amorphous SiO2 with 4.1 OH per nm², reaction O-[C4H12NSi]* + MoCp2H2 → O-MoH(C5H5)2* + [C4H12NSi]H (MoCp2H2 = bis(cyclopentadienyl)dihydridomolybdenum) at a full inhibitor layer of bis(dimethylamino)dimethylsilane (bound by SiMe2(NMe2)2 + H* → SiC4H12N* + C2H7N; 2.1 per nm²), less one molecule per cell,, 1.45 nm² cell by optB88-vdW//r2SCAN+rVV10 (remark: not checked against measurements; an unconfirmed saddle; one patch of a glass that a learned potential made; the reference layer relaxed to a lower form; the slab has a lower form) => apparent barrier (transition state vs. separated reactants) 1.83 eV, barrier height measured from the adsorbed state 2.85 eV
low-density a-InGaZnO4 (ρ = 4.75 g/cm³), O atom (bonded to 1 In, 1 Ga and 1 Zn; 3.79 Å from the defect) at an O vacancy holding one H (charge +1; as H on metal; the missing O was bonded to 2 Ga and 1 Zn; nearest metals Zn at 2.0 Å, Ga at 2.5 Å, Ga at 3.3 Å, In at 3.6 Å and In at 3.7 Å) by r2SCAN meta-GGA (remark: such values missed their lab check; a learned potential made the glass; includes a lasting rearrangement of the glass) => ¹⁷O quadrupole coupling C_Q (eQV_zz/h) 3.67 MHz, quadrupolar asymmetry parameter ηQ 0.53
Ti2AlC MAX phase in P6_3/mmc, Fuchs–Sondheimer p = 0, no grain-boundary scattering, averaged over orientations by RPBE + a Boltzmann size-effect model (remark: not checked against measurements; its bulk resistivity comes from a calculation that missed its lab check) => square-wire resistivity at 295 K and 5 nm linewidth 78.2 uOhm cm, square-wire resistivity at 295 K and 10 nm linewidth 47.8 uOhm cm, square-wire resistivity at 295 K and 20 nm linewidth 32.4 uOhm cm, square-wire resistivity at 295 K and 50 nm linewidth 23.5 uOhm cm
Nb2N in P-31m, interstitial Si (Si_i) by PBEsol on r2SCAN geometries (remark: not checked against measurements; a lower, disordered structure isn't counted; it pushes an atom of N off its site) => heat of solution of Si from bulk silicon 3.26 eV
Al/Ta co-substituted anatase TiO2 with 1 Al and 1 Ta on the Ti sublattice per 8 f.u., space group P-42m, lowest-energy configuration sampled, fully relaxed at zero pressure, a ≤ b in the parent anatase frame by PBEsol on r2SCAN+rVV10 geometries (remark: not checked against measurements) => ⟨Z*aa⟩ of Ta 5.82 e, average Born dynamical charge of Ta along b 5.82 e, Born effective charge along c averaged over all Ta ions 7.19 e, ⟨Z*aa⟩ of O -3.03 e, average Born dynamical charge of O along b -3.03 e, Born effective charge along c averaged over all O ions -2.69 e
gaseous SiHCl, name: chlorosilylene by ωB97M-V//ωB97X-D3(BJ) => Si 3p character of the orbital vacated on vertical ionization 39 %, Si 3s character of the orbital vacated on vertical ionization 24 %, Cl 3p character of the orbital vacated on vertical ionization 19 %, H 1s character of the orbital vacated on vertical ionization 15 %, root-mean-square radius of the orbital emptied on vertical ionisation 1.7 Å
bare rutile SnO2(110), recoil ejection of O from the surface, topmost O, bonded to 2 Sn atoms of the slab, initial velocity along the outward normal, 1.29 nm² supercell, T = 0 K by r2SCAN+rVV10 on r2SCAN geometries (remark: not checked against measurements; not converged with the k-mesh) => energy to remove a neutral O atom to infinity without relaxation 5.60 eV
the reaction MoO2Br* → MoOBr* + O* on Mo/N-terminated β-Mo2N(001) by harmonic transition-state theory on r2SCAN+rVV10//rev-vdW-DF2 (remark: the same calculation in rev-vdW-DF2 missed its lab check on barriers) => base-10 logarithm of the forward reaction rate constant in s⁻¹ at 200 °C 1.6, base-10 logarithm of the forward reaction rate constant in s⁻¹ at 300 °C 3.6, base-10 logarithm of the forward reaction rate constant in s⁻¹ at 400 °C 5.0, common logarithm of the rate constant of the back reaction in s⁻¹ per site, at 300 °C and unit coverages 5.8
Pca2_1 ZrO2 (101) slab in vacuum (8 cation layers), polar axis: c, surface substitution: O by NH, 1 per face, cell area: 37 Å² by r2SCAN+rVV10 (remark: not checked against measurements; it may have no barrier to the lower form; only metastable) => average cation–NH bond length for 2-fold coordinated NH on the negative polar surface 2.12 Å, mean Bader charge of μ_2-NH on the face at the negative end of the polarization -1.15 e, average bond length of 2-fold coordinated O at the negative polar surface 1.97 Å, average Bader charge of O bonded to 2 cations at the negative polar face -1.25 e, average bond length of 3-fold coordinated O at the negative polar surface 2.14 Å, average Bader charge of O bonded to 3 cations at the negative polar face -1.32 e
Pca2_1 Hf0.5Zr0.5O2 (001) slab in vacuum (6 cation layers), polar axis c, Hf and Zr in alternate planes, at +3% biaxial strain, bare, faces named by its polarization as cut by LDA on r2SCAN+rVV10 geometries (remark: not checked against measurements) => E_bulk(parent crystal, same strain) − E_bulk(monoclinic P21/c, unstrained) 170.2 meV per cation
vapor-phase conversion of TiF4 and SiH2Cl2 into TiHF3 and SiHCl2F by exchange of ligands by transition-state theory with Eckart tunneling on r2SCAN-D4//ωB97X-D3(BJ) (remark: not checked against measurements) => base-10 logarithm of the limiting high-pressure rate constant k∞ in cm³ molecule⁻¹ s⁻¹ at 100 °C -26.8, base-10 logarithm of the limiting high-pressure rate constant k∞ in cm³ molecule⁻¹ s⁻¹ at 200 °C -24.2, base-10 logarithm of the limiting high-pressure rate constant k∞ in cm³ molecule⁻¹ s⁻¹ at 300 °C -22.5, base-10 logarithm of the limiting high-pressure rate constant k∞ in cm³ molecule⁻¹ s⁻¹ at 400 °C -21.2
bare Si(100), with buckled dimers (p(2×2)), Cl atom (in C2H6ClSi; bonded to Si) of reacted SiMe2Cl2 (split into C2H6ClSi (on Si) and Cl (on Si)), coverage 0.85 per nm² by HSE06 ΔSCF on r2SCAN+rVV10 geometries (remark: not checked against measurements; other products may be lower) => core-level Cl 2p3/2 binding-energy shift (relative to Cl bonded to Si in gaseous SiMe2Cl2) -1.42 eV
a (101) superlattice of rutile TiO2 and SiO2, 2 and 1 cation planes in turn, stress-free, space group P21/c, the ideal rutile cell's axes by PBEsol on r2SCAN+rVV10 geometries (remark: this method missed its lab check) => a-axis high-frequency permittivity ε∞ 5.77, optical dielectric constant along the b axis 5.99, cc component of the high-frequency dielectric tensor ε∞ 6.81
pristine W(110), reaction HBpin → B(pin)* + H* (HBpin = pinacolborane), 1.13 nm² supercell by r2SCAN+rVV10 => Bader charge of the reacting B atom at the transition state 1.19 e, Bader charge of the reacting H atom at the transition state -0.35 e
reaction Ru(PhEt)(chd)* → Ru(cyclo[C(CH2CH2)CHCHCHCHCH])(chd)* + H* on Ru(10-15), PhEt: ethylbenzene, chd: 1,3-cyclohexadiene by rev-vdW-DF2 (remark: this method missed its lab check; a bond is so stretched that an adsorbate may be little more than its pieces) => transition-state energy relative to the adsorbed reactant 0.51 eV
La/Ga co-doped CaTiO3 perovskite (4 La replacing Ca and 4 Ga replacing Ti per 8 f.u.), single stress-free SQS cell, P1 by DD-PBE0 on r2SCAN+rVV10 geometries (remark: not checked against measurements) => calculated VBM–CBM gap 4.36 eV